DFT results

[r2SCAN on HSE06 geometries] diamond (C), oxygen–germanium defect pair (O(C)–Ge(C)), charge +1, spin 1/2, about Cs symmetry, nucleus: C with 4 C at 1.50 to 1.55 Å, 1.5 Å from the atom with the most spin (remark: in a test radical the isotropic part was over 25% off the all-electron value): isotropic ¹³C hyperfine coupling constant = -24.1 MHz, ¹³C anisotropic hyperfine parameter b (A∥ = a + 2b) = -0.70 MHz
[DD-PBE0 on HSE06 geometries] 4H-SiC (P6_3mc), oxygen–gallium defect pair (O(i)–Ga(Si)), 4H polytype, charge 0, spin 1/2, on the quasi-cubic site of Si, about Cs symmetry, nucleus: C with 4 Si at 1.86 to 1.90 Å, 2.83 Å from the atom with the most spin, mean of 2 alike: isotropic ¹³C hyperfine coupling constant = 20.0 MHz, ¹³C anisotropic hyperfine parameter b (A∥ = a + 2b) = 3.89 MHz, Voronoi spin population of the atom = 0.036 electrons
[DD-PBE0 on HSE06 geometries] cubic BN, vacancy–carbon defect pair (V(B)–C(N)), charge -1, spin 1/2, about Cs symmetry, nucleus: C with 3 B at 1.56 Å, part of the defect, 2.75 Å from the atom with the most spin: isotropic ¹³C hyperfine coupling constant = 0.86 MHz, ¹³C anisotropic hyperfine parameter b (A∥ = a + 2b) = -5.69 MHz, Voronoi spin population of the atom = -0.021 electrons